Task: estimate the r²SCAN result for a (102)-oriented PtRhMn<sub>6</sub> surface (P4/mmm).
Answer: surface energy 1.94 J/m2

Task: estimate the r²SCAN result for a (011)-oriented GaV<sub>4</sub>C<sub>2</sub> surface (Cmcm).
Answer: surface energy 2.50 J/m2

Q: What does r²SCAN give for a (10-14)-oriented Ta<sub>4</sub>Li<sub>2</sub>O<sub>11</sub> surface (R-3c)?
A: The surface energy is 1.10 J/m2.

Q: What does r2SCAN+rVV10 give for a (011)-oriented PtNa<sub>2</sub>S<sub>2</sub> surface (Cmc2<sub>1</sub>) (remark: may be polar)?
A: The surface energy is 0.66 J/m2.

Task: estimate the r²SCAN result for a (311)-oriented AlFe<sub>10</sub>B<sub>3</sub> surface (Fm-3m).
Answer: surface energy 2.51 J/m2

Q: What does r²SCAN give for a (111)-oriented AlMnZr surface (Amm2)?
A: The surface energy is 1.90 J/m2.

Task: estimate the r²SCAN result for a (100)-oriented In<sub>12</sub>AuLa<sub>4</sub> surface (Im-3m).
Answer: surface energy 0.82 J/m2

Task: estimate the r²SCAN result for a (110)-oriented WZr<sub>3</sub>N<sub>6</sub> surface (Cmc2<sub>1</sub>).
Answer: surface energy 0.96 J/m2

Q: What does r²SCAN give for the (01-14) surface of Sm3Mg2Al (P-3m1)?
A: The surface energy is 1.10 J/m2.

Q: What does r²SCAN give for a (100)-oriented Pd<sub>21</sub>Mn<sub>11</sub> surface (P4/mmm)?
A: The surface energy is 1.65 J/m2.

Q: What does r²SCAN give for a (100)-oriented YPS<sub>4</sub> surface (I4<sub>1</sub>/acd)?
A: The surface energy is 0.35 J/m2.

Q: What does r²SCAN give for a (111)-oriented Ta<sub>3</sub>ZrLaO<sub>11</sub> surface (C2)?
A: The surface energy is 1.24 J/m2.

Task: estimate the r²SCAN result for a (101)-oriented LiCr<sub>3</sub>O<sub>13</sub>P<sub>3</sub> surface (P2<sub>1</sub>/m).
Answer: surface energy 0.89 J/m2

Task: estimate the r²SCAN result for a (112)-oriented Cu<sub>4</sub>Hf<sub>3</sub> surface (I4/mmm).
Answer: surface energy 2.00 J/m2

Q: What does r²SCAN give for a (103)-oriented Ga<sub>2</sub>CuPdLa surface (P4/nmm)?
A: The surface energy is 1.12 J/m2.

Task: estimate the r2SCAN+rVV10 result for a (0001)-oriented CdI2-type MgI<sub>2</sub> surface (P-3m1).
Answer: surface energy 0.10 J/m2

Q: What does r²SCAN give for a (001)-oriented Sc<sub>5</sub>O<sub>7</sub> surface (C2/m)?
A: The surface energy is 1.29 J/m2.

Task: estimate the r²SCAN result for the (10-11) surface of Y2Co7B3 (P6/mmm).
Answer: surface energy 2.43 J/m2

Q: What does r²SCAN give for the (01-18) surface of Mg2TeSe (R3m)?
A: The surface energy is 0.42 J/m2.

Q: What does r2SCAN+rVV10 give for a (11-1)-oriented HgAg<sub>2</sub>SiTe<sub>3</sub>Se surface (Cm)?
A: The surface energy is 0.38 J/m2.

Q: What does r²SCAN give for a (101)-oriented AlCuSc surface (Amm2)?
A: The surface energy is 1.62 J/m2.

Q: What does r²SCAN give for a (310)-oriented antiperovskite TlY<sub>3</sub>C surface?
A: The surface energy is 1.49 J/m2.

Task: estimate the r²SCAN result for a (111)-oriented Mn<sub>23</sub>Th<sub>6</sub> surface (Fm-3m).
Answer: surface energy 1.59 J/m2

Task: estimate the r²SCAN result for the (20-21) surface of Ca2Al3Si (P6/mmm).
Answer: surface energy 0.92 J/m2